Calculations on Si(NH2)2(OH)-NHSiH3 + NH2OH (via O) in aqueous solution, Si-N bond cleavage (silicon nitride cluster model) (explicit solvation by 3 further H2O, 1 mol dm⁻³ etchant, by an associative mechanism) with ωB97M-V/C-PCM//B3LYP-D4 (remark: this method missed its lab check) yield a relative free energy ΔG of the adduct INT3 at 25 °C with the separated reactants as reference of 60.2 kJ/mol. With r2SCAN-D4/SMD//B3LYP-D4, we obtain for the aqueous cleavage of the Zr-O bond of Zr(OH)3-OZr(OH)3 (a cluster model of ZrO2) by HF (6 further explicit waters, etchant at 1 mol/L, a path on which the metal first binds the new group) (remark: this method missed its lab check; includes the metal's uptake of water; the metal may hold too few waters; forms with a further bridge, which can be much lower, were left out) a free energy of intermediate 3 with respect to the isolated reactants at 25 °C (bond not yet cleaved, metal bearing a new group other than water) of -97.5 kJ/mol and a ΔG of the product complex vs. separated reactants (25 °C) of -116.8 kJ/mol. Calculations on aqueous cleavage of the Hf-O bond in Hf(OH)3-OTi(OH)3 (cluster model of doped or mixed HfO2) by H2O2 with its O-O bond intact (3 additional explicit waters, etchant concentration 1 mol/L, via initial coordination of the entering group to the metal) with ωB97M-V/SMD//B3LYP-D4 (remark: this method missed its lab check; includes the metal's uptake of water; the metal may hold too few waters; forms with a further bridge, which can be much lower, were left out) yield a free energy of intermediate 3 with respect to the isolated reactants at 25 °C (bond not yet cleaved, metal bearing a new group other than water) of -43.6 kJ/mol, a fourth transition-state free energy with respect to infinitely separated reactants (hafnium–oxygen bond cleavage, 25 °C) of -5.9 kJ/mol and a ΔG of the product complex vs. separated reactants (25 °C) of -32.8 kJ/mol. With ωB97M-V/SMD//B3LYP-D4, we obtain for the aqueous Zr(OH)3-OZr(OH)3 + HF2⁻ reaction (Zr–O cleavage, ZrO2 cluster model) (no added explicit water, 1 mol L⁻¹ etchant, pathway initiated by coordination of the incoming group at the metal) (remark: this method missed its lab check; includes the metal's uptake of water; the metal may hold too few waters; with so few waters the separated reactants lie too high, so the etchant seems too reactive; forms with a further bridge, which can be much lower, were left out) a free energy of intermediate 3 with respect to the isolated reactants at 25 °C (bond not yet cleaved, metal bearing a new group other than water) of -103.5 kJ/mol, a fourth transition-state free energy with respect to infinitely separated reactants (zirconium–oxygen bond cleavage, 25 °C) of -52.9 kJ/mol and a ΔG of the product complex vs. separated reactants (25 °C) of -65.4 kJ/mol. With r2SCAN-D4/SMD//B3LYP-D4, we obtain for Si–N bond cleavage in the silicon nitride cluster model Si(NH2)2(OH)-NH2 by HF with HCl in aqueous solution (extra explicit H2O: 3, etchant: 1 mol/L, preassociated, mechanism: associative) (remark: this method missed its lab check) a relative free energy ΔG of the adduct INT3 at 25 °C with the separated reactants as reference of -100.6 kJ/mol, a TS4 Gibbs free energy w.r.t. reactants at infinite separation (Si–F bond making, 25 °C) of -76.3 kJ/mol, a ΔG(separated reactants → adduct Int4) at 25 °C of -165.3 kJ/mol, a relative Gibbs energy of transition state 5 (Si–N scission, 25 °C, separated reactants = 0) of -130.2 kJ/mol and a ΔG of the product complex vs. separated reactants (25 °C) of -173.6 kJ/mol. With ωB97M-V/SMD//B3LYP-D4, we obtain for the Si–H bond of SiH(NH2)2–H, a polysilazane or hydrogen-rich nitride cluster model, cleaved by HF2⁻ in water (explicit solvation by 3 further H2O, 1 mol dm⁻³ etchant, by an associative mechanism) (remark: this method missed its lab check) a Gibbs free energy change ΔG from the free reactants to the 3rd intermediate (bond broken, central atom bearing a new group) at 25 °C of 13.9 kJ/mol, a G(TS4) − G(separated reactants) for H transfer at 25 °C of 19.2 kJ/mol and a ΔG of the product complex vs. separated reactants (25 °C) of -107.5 kJ/mol. With PBE0-D3(BJ)/SMD//B3LYP-D4, we obtain for the Si–N bond-breaking reaction between HF and SiF3-NHSi(NH2)3 (silicon nitride in the cluster approximation) under aqueous conditions (explicit solvation by 3 further H2O, 1 mol dm⁻³ etchant, by an associative mechanism) (remark: this method missed its lab check) a relative free energy ΔG of the adduct INT3 at 25 °C with the separated reactants as reference of -59.6 kJ/mol, a fourth transition-state free energy with respect to infinitely separated reactants (silicon–nitrogen bond cleavage, 25 °C) of -51.3 kJ/mol and a ΔG of the product complex vs. separated reactants (25 °C) of -65.6 kJ/mol. With r2SCAN-D4/SMD//B3LYP-D4, we obtain for the aqueous Sn(OH)3-OSn(OH)3 + HF2⁻ reaction (Sn–O cleavage, SnO2 cluster model) (6 additional explicit waters, etchant concentration 1 mol/L, via initial coordination of the entering group to the metal) (remark: this method missed its lab check; includes the metal's uptake of water; the metal may hold too few waters; forms with a further bridge, which can be much lower, were left out) a free energy of intermediate 3 with respect to the isolated reactants at 25 °C (bond not yet cleaved, metal bearing a new group other than water) of -123.5 kJ/mol and a ΔG of the product complex vs. separated reactants (25 °C) of -158.1 kJ/mol. Calculations on the aqueous cleavage of the Ti-O bond of Ti(OH)2F-OTi(OH)3 (a cluster model of TiO2) by H2O2 (keeping its O-O bond) (3 further explicit waters, etchant at 1 mol/L, a path on which the metal first binds the new group) with ωB97M-V/SMD//B3LYP-D4 (remark: this method missed its lab check; includes the metal's uptake of water; the metal may hold too few waters; forms with a further bridge, which can be much lower, were left out) yield a free energy of intermediate 3 with respect to the isolated reactants at 25 °C (bond not yet cleaved, metal bearing a new group other than water) of -42.3 kJ/mol, a fourth transition-state free energy with respect to infinitely separated reactants (titanium–oxygen bond cleavage, 25 °C) of -10.3 kJ/mol and a ΔG of the product complex vs. separated reactants (25 °C) of -20.3 kJ/mol. Calculations on the HF2⁻-induced splitting of the Zr–O bond in a water-solvated zirconium silicate cluster (Zr(OSiH3)2(OH)-OSiH3) (3 additional explicit waters, etchant concentration 1 mol/L, via initial coordination of the entering group to the metal) with r2SCAN-D4/SMD//B3LYP-D4 (remark: this method missed its lab check; includes the metal's uptake of water; the metal may hold too few waters; forms with a further bridge, which can be much lower, were left out) yield a free energy of intermediate 3 with respect to the isolated reactants at 25 °C (bond not yet cleaved, metal bearing a new group other than water) of -75.1 kJ/mol, a fourth transition-state free energy with respect to infinitely separated reactants (zirconium–oxygen bond cleavage, 25 °C) of -43.9 kJ/mol and a ΔG of the product complex vs. separated reactants (25 °C) of -72.7 kJ/mol. Calculations on the aqueous reaction Si(NH2)2(OH)-N(SiH3)2 + F⁻ + NH4⁺ (Si–N cleavage, silicon nitride cluster model) (extra explicit H2O: 3, etchant: 1 mol/L, preassociated, mechanism: associative) with LC-ωPBE-D3(BJ)/SMD//B3LYP-D4 (remark: this method missed its lab check) yield a relative free energy ΔG of the adduct INT3 at 25 °C with the separated reactants as reference of -26.4 kJ/mol, a ΔG(isolated reactants → TS4 with 2 H transfers) at 25 °C of 43.5 kJ/mol, a ΔG(separated reactants → adduct Int4) at 25 °C of 35.5 kJ/mol, a relative Gibbs energy of transition state 5 (Si–N scission, 25 °C, separated reactants = 0) of 40.1 kJ/mol and a ΔG of the product complex vs. separated reactants (25 °C) of -31.1 kJ/mol. Calculations on H3O⁺-mediated Si–N hydrolysis in the SiN_x cluster model Si(NH2)2(OH)-NHSiH3 in aqueous acid (+1 explicit H2O, [etchant] = 1 M, associative route) with ωB97M-V/C-PCM//B3LYP-D4 (remark: this method missed its lab check; with so few waters the separated reactants lie too high, so the etchant seems too reactive) yield a relative free energy ΔG of the adduct INT3 at 25 °C with the separated reactants as reference of -87.4 kJ/mol, a fourth transition-state free energy with respect to infinitely separated reactants (silicon–nitrogen bond cleavage, 25 °C) of -66.9 kJ/mol and a ΔG of the product complex vs. separated reactants (25 °C) of -142.1 kJ/mol. With LC-ωPBE-D3(BJ)/SMD//B3LYP-D4, we obtain for the rupture of the Si–N linkage of SiF3–NHSi(OH)3 (a molecular model of silicon nitride) on reaction with the F⁻ ion in water (explicit solvation by 3 further H2O, 1 mol dm⁻³ etchant, by an associative mechanism) (remark: this method missed its lab check) a relative free energy ΔG of the adduct INT3 at 25 °C with the separated reactants as reference of -55.2 kJ/mol, a fourth transition-state free energy with respect to infinitely separated reactants (silicon–nitrogen bond cleavage, 25 °C) of -32.2 kJ/mol and a ΔG of the product complex vs. separated reactants (25 °C) of -48.0 kJ/mol. With ωB97M-V/C-PCM//B3LYP-D4, we obtain for cleavage of the Ti–O bond of Ti(OH)3–OSi(OH)3, a molecular model of titanium silicate, by H2O2 in aqueous solution with retention of the O–O linkage (3 additional explicit waters, etchant concentration 1 mol/L, via initial coordination of the entering group to the metal) (remark: this method missed its lab check; includes the metal's uptake of water; the metal may hold too few waters; forms with a further bridge, which can be much lower, were left out) a free energy of intermediate 3 with respect to the isolated reactants at 25 °C (bond not yet cleaved, metal bearing a new group other than water) of -45.4 kJ/mol, a G(TS4) − G(separated reactants) for H transfer at 25 °C of 3.4 kJ/mol, a fourth-intermediate Gibbs energy measured from the separated reactants, with the bond whole and a new group other than water on the metal, 25 °C of -13.2 kJ/mol, a relative Gibbs energy of transition state 5 (Ti–O scission, 25 °C, separated reactants = 0) of -7.4 kJ/mol and a ΔG of the product complex vs. separated reactants (25 °C) of -13.1 kJ/mol. Calculations on the aqueous cleavage of the Si-N bond of Si(NHSiH3)2(NH2)-NHSiH3 (a cluster model of silicon nitride) by water (helped by NH3) (3 further explicit waters, etchant at 1 mol/L, associative path) with ωB97M-V/SMD//B3LYP-D4 (remark: this method missed its lab check) yield a relative free energy ΔG of the adduct INT3 at 25 °C with the separated reactants as reference of 60.5 kJ/mol, a ΔG(separated reactants → adduct Int4) at 25 °C of 45.3 kJ/mol, a relative Gibbs energy of transition state 5 (Si–N scission, 25 °C, separated reactants = 0) of 46.6 kJ/mol and a ΔG of the product complex vs. separated reactants (25 °C) of -18.5 kJ/mol. With ωB97M-V/C-PCM//B3LYP-D4, we obtain for Ti–O bond cleavage by H3PO4 in the titanium silicate cluster model Ti(OH)3-OSi(OH)3 in aqueous solution (3 additional explicit waters, etchant concentration 1 mol/L, via initial coordination of the entering group to the metal) (remark: this method missed its lab check; includes the metal's uptake of water; the metal may hold too few waters; forms with a further bridge, which can be much lower, were left out) a free energy of intermediate 3 with respect to the isolated reactants at 25 °C (bond not yet cleaved, metal bearing a new group other than water) of -11.6 kJ/mol, a fourth transition-state free energy with respect to infinitely separated reactants (titanium–oxygen bond cleavage, 25 °C) of 2.9 kJ/mol and a ΔG of the product complex vs. separated reactants (25 °C) of -31.8 kJ/mol.